Within DFT (LDA), Zr2RuC (P63/mmc) is found to have a D(E) averaged from about 0.4 eV below to about 0.4 eV above EF of 0.639 states/eV per atom.
Within DFT (LDA), the (001) surface of Ni3Sn4 intermetallic (C2/m, #12) (14.9 Å film) is found to have a work function Φ of 4.56 eV.
A nanosheet of HfSSe (P3m1, #156) (3 layers) was studied in DFT-r2SCAN, where its harmonic average of the effective mass of holes over crystal directions equals 0.233 mₑ.
Within DFT-PBE, the (010) surface of Ge5SSeTe3 (Cm, #8) (8.2 Å film) is found to have an electron affinity of 4.03 eV.